DFT results

pyrite-type MgTe2 (space group Pa-3) by r2SCAN, on the structure from HSEsol, of the electrons alone, at long wavelengths => refractive index in r2SCAN 2.956, birefringence in r2SCAN 0.000
W2CuGaAl4 (space group P42/mcm) by DFT (r2SCAN) => magnetic moment 0.00 μB/atom
Be3PoTe2 (space group P3m1) by r2SCAN+rVV10, at 300 K with vibrations => volume at 300 K with vibrations by r2SCAN 23.51 Å³ per atom
MgGeN2 (space group I-42d), temperature: 300 by DFT (r2SCAN) => lattice thermal conductivity in its best direction at 300 K by the Boltzmann equation in r2SCAN 70.86 W/(m K), mean lattice thermal conductivity with one isotope of each element at 300 K by the Boltzmann equation in r2SCAN 75.28 W/(m K), share of the heat-carrying phonons' scattering that is by four-phonon collisions at 300 K by the Boltzmann equation in r2SCAN 1.8 %, free path beyond which half of the heat is carried at 300 K by the Boltzmann equation in r2SCAN 188.1 nm, lattice thermal conductivity along a at 300 K by the Boltzmann equation in r2SCAN 65.56 W/(m K), lattice thermal conductivity along b at 300 K by the Boltzmann equation in r2SCAN 65.56 W/(m K)
Ti3BeC3 (space group P63/mmc) by DFT-PBEsol => volume 10.4 Å³/atom
Zr2BeBN (space group P-6m2) by DFT (r2SCAN) => magnetic moment 0.00 μB/atom
ReAlSi (space group I4mm) by DD-r2SCANH with spin-orbit coupling => calculated band gap 0.54 eV
FeAl3 (space group P42/mnm) by DFT (r2SCAN) => magnetic moment 0.00 μB/atom
RhAsSe (space group Pca21) by hybrid DFT (HSE06) => calculated band gap 1.49 eV
CdP2 (space group I4122) by r2SCAN+rVV10 => bulk modulus 56 GPa
Ir2Te5 (space group P-1) by DFT (r2SCAN) => magnetic moment 0.00 μB/atom
LiScRhH6 (space group F-43m), spin-orbit: if heavy by anisotropic Eliashberg theory in r2SCAN => superconducting temperature by anisotropic Eliashberg theory in r2SCAN, with any correction for spin-orbit coupling 2.2 K
Mg2ZnO3 (space group Immm) by DFT (r2SCAN) => bulk modulus 175 GPa
Mn3Ni2Rh (space group P-3m1) by DFT (r2SCAN) => bulk modulus 173 GPa
Te8Se (space group C2) by DFT (r2SCAN) => density 5.68 g/cm³, energy above competing phases 5 meV/atom, cohesive energy 2.30 eV/atom
Ta2O5 (space group C2/m), temperature: 300 by DFT (r2SCAN) => lattice thermal conductivity along c at 300 K by the Boltzmann equation in r2SCAN 17.56 W/(m K) [experimental value: Ta2O5 (phase not stated): thermal conductivity 0.2 W/(m K) (thin film coating, photothermal displacement)]
BeBON (space group R3m) by G₀W₀@r2SCAN => calculated least direct gap by G0W0 with spin-orbit coupling 8.71 eV, calculated excess of the least direct gap over the band gap by G0W0 with spin-orbit coupling 1.11 eV
Pb4Ru4O13 (space group F-43m), double counting: following, bands: r2scan, kelvin: 600 by r2SCAN+DMFT at 600 K => resistivity's change with a tenth of the assumed scattering rate 33 %, paramagnet's electronic thermal conductivity at 600 K by DMFT 9.5 W/(m K)
KZnP (space group P63/mmc), temperature: 300 by Boltzmann equation in r2SCAN+rVV10 => mean lattice thermal conductivity at 300 K by the Boltzmann equation in r2SCAN 6.96 W/(m K), lattice thermal conductivity in r2SCAN with dispersion forces at 300 K in the worst direction 3.01 W/(m K), ratio of the lattice thermal conductivity in r2SCAN with dispersion forces at 300 K in the best direction to that in the worst 3, mean width of the phonons, as a share of their frequency, in r2SCAN with dispersion forces at 300 K 0.9 %, share of the lattice thermal conductivity that is tunnelling between modes at 300 K by the Boltzmann equation in r2SCAN 1.00 %
Zn4In5RhV2O18 (space group C2/m) by DFT (r2SCAN) => shear modulus 68 GPa, Young's modulus 182 GPa
Ti3W4Si4N13 (space group P-3m1) by r2SCAN, from the optical spectrum => plasma energy of the free electrons 2.68 eV
Mg5ZrTa2N8 (space group P1) by DFT (r2SCAN) => formation energy -1.39 eV/atom
Ti4SnTe (space group I4mm), (001) facet by r2SCAN+rVV10 => surface energy 1.09 J/m2
K2CoO3 (space group Cmcm) by r2SCAN+U => calculated band gap 1.85 eV